First-principles data

When tetragonal MoO2 is calculated with PBEsol+DMFT, the largest lasting moment of a d shell in the paramagnet is 1.628 μB and the largest instantaneous moment of a d shell is 2.120 μB. When Cs2RhClBr5 [I4mm, no. 107] is calculated with PBEsol+DMFT, the largest lasting moment of a d shell in the paramagnet is 0.683 μB and the largest instantaneous moment of a d shell is 1.387 μB. We ran PBEsol+DMFT on Sr2FeAgO6 [R-3, no. 148] and found that its largest lasting moment of a d shell in the paramagnet is 3.174 μB and its largest instantaneous moment of a d shell is 3.405 μB. When HfRh2Zn [Immm, no. 71] is calculated with PBEsol+DMFT, the largest lasting moment of a d shell in the paramagnet is 0.021 μB, the largest instantaneous moment of a d shell is 1.156 μB and the mass enhancement of the quasiparticles is 1.041.